Simulation summary

r2SCAN+rVV10 run on a free-standing (100) film of 6 cation layers cut from antipolar orthorhombic (Pbca) ZrO2, indexed on a 10.1 × 5.3 × 5.1 Å cell, at +3% biaxial strain, bare (remark: not checked against measurements) finished: E_bulk(parent crystal, same strain) − E_bulk(monoclinic P21/c, unstrained) = 94.6 meV per cation
r2SCAN on r2SCAN+rVV10 geometries run on freestanding HfO2 membrane with (011) faces and 8 cation layers, derived from the polar oIII polymorph (Pca2_1), polar direction c, strained -1.5% along both in-plane directions, no surface passivation, sides designated by the polarization of the bulk-truncated slab (remark: not checked against measurements) finished: E_bulk(parent crystal, same strain) − E_bulk(monoclinic P21/c, unstrained) = 87.2 meV per cation
HSE06 on r2SCAN+rVV10 geometries run on isolated slab with 6 metal-atom layers built from bulk non-polar Pbcn Hf0.5Zr0.5O2 in the (100) orientation, indexed with a = 4.9 Å, b = 5.7 Å, c = 5.2 Å, alternating Hf/Zr planes, -1.5% in-plane biaxial strain, unpassivated (remark: not checked against measurements) finished: E_bulk(parent crystal, same strain) − E_bulk(monoclinic P21/c, unstrained) = 98.9 meV per cation